Mg5S2SeTe2 (space group Cm) by BLYP+D3(BJ) -> ΔEf -1.4 eV per atom
silver indium telluride (space group Pna21) by LDA -> ΔEf -0.2 eV per atom; vs lab value: AgInTe2 (I-42d): formation enthalpy = -123 kJ/mol
Cd3Se2Te (space group P31m) by r2SCAN -> ΔEf -0.7 eV per atom
NiRu8MoTa2 (space group P3m1) by PET-OMat-S (machine-learned potential) -> ΔEf 0.1 eV per atom
Zr3Co2Cu (space group P4/mmm) by SevenNet-0 (machine-learned potential) -> ΔEf -0.2 eV per atom
Nb3Au2 (space group I4/mmm) by PBEsol -> ΔEf -0.2 eV per atom
Sn4Pd2Ni (space group Cm) by MACE-MPA-0 (machine-learned potential) -> ΔEf -0.4 eV per atom
Sb3InTe6 (space group R-3m), R-3m chemical order, 17% hetero-pairs by MACE-MPA-0 (machine-learned potential) (remark: doubtful: it includes the strain energy of another functional's geometry) -> ΔEf -0.2 eV per atom
PbAgOBr (space group P4/nmm) by r2SCAN+rVV10 -> ΔEf -0.9 eV per atom
Ga6Ag2AuPd (space group P2) by optB86b-vdW (remark: doubtful: it includes the strain energy of another functional's geometry) -> ΔEf -0.1 eV per atom
PtSnSSe3 (space group Pm) by LAK (remark: doubtful: it includes the strain energy of another functional's geometry) -> ΔEf -0.4 eV per atom
Mo2WTaS8 (space group Cm) by r2SCAN+D3(BJ) -> ΔEf -1.1 eV per atom